{"formula": "CsCl-type RuHf", "xc": "HSE", "density of states within about 0.4 eV of the Fermi level [states/eV per atom]": 0.142}
{"formula": "rhombohedral B5P3AsSb", "sg": "R3m, #160", "xc": "r2SCAN+D4+SOC", "calculated band gap [eV]": 0.28}
{"formula": "tetragonal MnFeZnAl3", "sg": "I4/mmm, #139", "case": "same cell size and shape as MnFeAgAl3", "xc": "GGA-PBEsol", "magnetic moment [μB per atom]": 0.41}
{"formula": "Ti3Cu4", "sg": "I4/mmm", "case": "+1% uniaxial strain along [001], other dimensions held", "xc": "MACE-MPA-0 (machine-learned potential)", "lowest optical phonon at the zone centre (negative if imaginary) [cm⁻¹]": 105.1}
{"formula": "monoclinic LaYTl2S4", "sg": "P2/m, #10", "case": "(001) biaxial strain, ε = +1.6%", "xc": "r²SCAN", "remark": "without LO-TO splitting", "highest zone-center phonon [cm⁻¹]": 261}
{"formula": "rhombohedral ZrCoGe2Si2", "sg": "R3m, #160", "xc": "SevenNet-l3i5 (machine-learned potential)", "elastic constant C44 [GPa]": 59.16, "Poisson's ratio (Hill average)": 0.359, "longitudinal speed of sound in a polycrystal [km/s]": 5.543, "transverse speed of sound in a polycrystal [km/s]": 2.599, "elastic Debye temperature [K]": 340.1}
{"formula": "Sr2SnPbSi", "sg": "Pm", "case": "-1.2% biaxial strain in the (010) plane", "xc": "HSE", "remark": "without LO-TO splitting", "highest zone-center phonon [cm⁻¹]": 296}
{"formula": "tetragonal NaZnCdGaO4", "sg": "I-4, #82", "xc": "MACE-MPA-0 (machine-learned potential)", "volume [Å³ per atom]": 14.0}
{"formula": "Hf5TiS6", "sg": "P-62m", "xc": "HSE", "volume [Å³ per atom]": 16.7}
{"formula": "orthorhombic InAl2As3", "sg": "Imm2, #44", "case": "(001) biaxial strain, ε = -3.6%", "xc": "HSE", "calculated band gap [eV]": 1.75}
{"formula": "hexagonal AuPd", "sg": "P-6m2, #187", "xc": "HSE12", "density of states within about 0.2 eV of the Fermi level [states/eV per atom]": 0.372, "mean Fermi velocity [10⁵ m/s]": 7.330}
{"formula": "tetragonal BeC2", "sg": "P42/mnm, #136", "xc": "HSE06+BSE", "refractive index at 589 nm with excitons": 2.674}